Calculated properties

1. Zn2BiVO6 in P-1, no. 2, substitutional Cd on the Bi site, substitution level 1/4: HSE06 substitution energy 2.37 eV
2. Cd4Hg3S5Se2 in Cm, no. 8, substitutional As on the S site (site 4 of 5), substitution level 1/15: r²SCAN substitution energy 1.59 eV
3. TaNbC2 in P-3m1, Cl substituting for C (next to 4 Nb and 1 Ta), 1 in 16: TPSS (remark: doubtful: it includes the strain energy of another functional's geometry) substitution energy 2.98 eV
4. CoNi3Cu4 in P4mm, no. 99, substitutional Cd on the Cu site (site 2 of 3), substitution level 1/16: r²SCAN substitution energy 0.55 eV
5. In4NAs3 in P21, no. 4, substitutional Al on the In site (site 2 of 4), substitution level 1/16: HSE06 substitution energy -0.75 eV
6. NaCl-type thorium(IV) carbide, substitutional P on the C site, substitution level 1/16: HSE06 substitution energy -2.34 eV
7. stibnite Sb2S3 in Pnma, Zn substituting for Sb (5-fold site), 1 in 16: PET-OMat-S+D3(BJ) (machine-learned potential) substitution energy 0.08 eV
8. Cs3SO4F in P-43m, no. 215, substitutional Se on the F site, substitution level 1/4: PBEsol substitution energy 5.81 eV
9. hexagonal Mn3Ge, substitutional Ir on the Ge site, substitution level 1/6: HSE06 (remark: doubtful: it includes the strain energy of another functional's geometry) substitution energy 0.09 eV
10. MnPt3Al2 in P4/mmm, no. 123, substitutional Ni on the Pt site (next to 8 Al and 4 Pt), substitution level 1/12: PBEsol substitution energy 0.64 eV
11. SrTa4O11 in P6322, no. 182, substitutional vanadium on the Ta site (site 2 of 2), substitution level 1/8: r²SCAN substitution energy 2.80 eV
12. beta-molybdenum diboride, substitutional Mg on the Mo site, substitution level 1/8: r²SCAN substitution energy 1.53 eV
13. fergusonite lutetium orthotantalate in C2/c, no. 15, substitutional Zn on the Ta site, substitution level 1/4: MACE-MPA-0 (machine-learned potential) substitution energy 11.15 eV
14. Sr3PdP4 in Immm, no. 71, substitutional Ba on the Sr site (8-fold site), substitution level 1/12: PBEsol substitution energy 0.01 eV
15. MgLa2Rh3Ge4 in P-4m2, no. 115, substitutional K on the La site, substitution level 1/8: HSE06 (remark: doubtful: it includes the strain energy of another functional's geometry) substitution energy 3.53 eV
16. Y4GeBiSe2 in P2/m, no. 10, substitutional Pb on the Bi site, substitution level 1/4: HSE06 substitution energy 0.81 eV
17. Ru3PtPd2Si3 in Pm, no. 6, substitutional Zn on the Pt site, substitution level 1/4: BEEF-vdW (remark: doubtful: it includes the strain energy of another functional's geometry) substitution energy 0.98 eV
18. MgLaNO in Pmc21, no. 26, substitutional Au on the Mg site, substitution level 1/8: MACE-MPA-0 (machine-learned potential) substitution energy 2.11 eV
19. ordered Ga0.75Al0.25Sb in P-4m2, no. 115, substitutional Zn on the Ga site (site 1 of 2), substitution level 1/12: PBEsol substitution energy 0.40 eV
20. CrVO4-type thallic phosphate, substitutional Cd on the Tl site, substitution level 1/6: HSE06 (remark: doubtful: it includes the strain energy of another functional's geometry) substitution energy 0.92 eV
21. alpha-quartz silicon dioxide, substitutional Sn on the Si site, substitution level 1/9: PBEsol substitution energy 4.79 eV
22. Ti2Co3Sn2 in R3m, no. 160, substitutional Cu on the Co site (site 3 of 3), substitution level 1/12: PET-OMat-S (machine-learned potential) substitution energy 0.57 eV
23. SnGeSi10 in P3m1, no. 156, substitutional Al on the Si site (site 9 of 10), substitution level 1/40: SevenNet-l3i5 (machine-learned potential) substitution energy 0.10 eV
24. Ca3Cu8Ga3 in P-1, no. 2, substitutional Y on the Ca site (15-fold site), substitution level 1/6: r²SCAN+SOC (remark: doubtful: it includes the strain energy of another functional's geometry) substitution energy -0.79 eV